First-principles data

With DFT-r2SCAN, we obtain for Sr2AuScO6 [Fm-3m] a m$_{e}$* of 0.58 m_0. With r²SCAN+rVV10, we obtain for paraelectric SbSI a m$_{e}$* of 0.39 m_0. With DFT-r2SCAN, we obtain for SrCuCrS$_{3}$ [P2$_{1}$/m, monoclinic] a m$_{e}$* of 2.80 m_0. With r²SCAN+rVV10, we obtain for Cs$_{2}$NbCl$_{4}$F$_{2}$ [C2/m, monoclinic] a m$_{e}$* of 24.00 m_0. Calculations on Y$_{3}$O$_{3}$Se [R$\bar{3}$, rhombohedral] with DFT-r2SCAN yield a m$_{e}$* of 0.63 m_0. With r²SCAN+rVV10, we obtain for Cs$_{3}$Nd$_{2}$TbTe$_{6}$ [C2/m, monoclinic] a m$_{e}$* of 0.47 m_0. Calculations on Ag$_{4}$AuBr$_{5}$ [R3m, rhombohedral] with r²SCAN+rVV10 yield a m$_{e}$* of 0.13 m_0. Calculations on PbI2 [P63mc] with r²SCAN+rVV10 yield a m$_{e}$* of 0.38 m_0. Calculations on SnTcF$_{6}$ [R$\bar{3}$, rhombohedral] with DFT-r2SCAN yield a m$_{e}$* of 32.00 m_0. With r²SCAN+rVV10, we obtain for KNaIrCl$_{6}$ [P$\bar{3}$1c, trigonal] a m$_{e}$* of 11.00 m_0. Calculations on C8H10N4O4S [P-1] with r²SCAN+rVV10 yield a m$_{e}$* of 4.40 m_0. With DFT-r2SCAN, we obtain for Y$_{2}$OS$_{2}$ [P2$_{1}$/c, monoclinic] a m$_{e}$* of 2.50 m_0. With DFT-r2SCAN, we obtain for AcGaO$_{3}$ [Pm$\bar{3}$m, cubic] a m$_{e}$* of 0.28 m_0. Calculations on C$_{6}$H$_{16}$Cl$_{6}$N$_{4}$O$_{4}$Re [P$\bar{1}$, triclinic] with r²SCAN+rVV10 yield a m$_{e}$* of 9.70 m_0. With DFT-r2SCAN, we obtain for Li$_{2}$Ca$_{4}$Si$_{4}$O$_{13}$ [P$\bar{1}$, triclinic] a m$_{e}$* of 0.52 m_0. With r²SCAN+rVV10, we obtain for Ba2CeThP4 [P2/m] a m$_{e}$* of 2.60 m_0. With DFT-r2SCAN, we obtain for FrMgInF$_{6}$ [Imma, orthorhombic] a m$_{e}$* of 0.57 m_0. With DFT-r2SCAN, we obtain for Ac$_{2}$HgF$_{8}$ [C2/m, monoclinic] a m$_{e}$* of 0.87 m_0. With DFT-r2SCAN, we obtain for K$_{2}$LiGaF$_{6}$ [Fm$\bar{3}$m, cubic] a m$_{e}$* of 0.68 m_0. Calculations on Li$_{2}$NdPmSe$_{4}$ [P2/m, monoclinic] with DFT-r2SCAN yield a m$_{e}$* of 0.46 m_0. With DFT-r2SCAN, we obtain for VIrGe [F$\bar{4}$3m, cubic] a m$_{e}$* of 0.47 m_0. With r²SCAN+rVV10, we obtain for C$_{9}$H$_{13}$CuN$_{4}$S$_{4}$ [P$\bar{1}$, triclinic] a m$_{e}$* of 15.00 m_0. Calculations on Ba$_{4}$Mg$_{3}$H$_{14}$ [P$\bar{6}$2m, hexagonal] with DFT-r2SCAN yield a m$_{e}$* of 0.91 m_0. With r²SCAN+U, we obtain for PbCrO(BO$_{3}$) [Pnma, orthorhombic] a m$_{e}$* of 1.50 m_0.